PBE+D4 run on zinc-blende AlAs (space group F-43m) finished: calculated bandgap energy = 1.5 eV; vs experiment: band gap = 2.16 eV (approximate)
PBE0@PBE run on hexagonal YAlO3 finished: calculated direct band gap = 6.297 eV
PBE run on monoclinic Mg5Zn2O7 (space group C2/m), under biaxial strain of +3% in the (100) plane finished: calculated direct band gap = 2.578 eV
LDA run on orthorhombic Ta2Si2CGe3 (space group Cmm2) (remark: doubtful: the cell's symmetry or starting geometry may have kept it from a lower structure) finished: lattice constant a = 8.508 Å, cell parameter along the b axis = 16.11 Å, c-axis lattice parameter = 3.659 Å, mass density = 8.582 g/cm³, mean nearest-neighbour (NN) spacing = 2.267 Å, shortest Ge–neighbor distance in the first coordination shell = 2.412 Å